{"compound": "cubic AsB", "space_group": "F-43m", "system": "under a constant hydrostatic pressure of 4 GPa, in shear on (111) along [11-2], other stresses relaxed, stress and strain counted from the hydrostatic state", "method": "r2SCAN", "length of the most stretched B–As bond at 0% shear strain [angstrom]": 2.054, "length of the most stretched B–As bond at 1.4% shear strain [angstrom]": 2.054, "length of the most stretched B–As bond at 3.5% shear strain [angstrom]": 2.055, "length of the most stretched B–As bond at 7% shear strain [angstrom]": 2.060, "length of the most stretched B–As bond at 10.5% shear strain [angstrom]": 2.066, "length of the most stretched B–As bond at 14% shear strain [angstrom]": 2.076}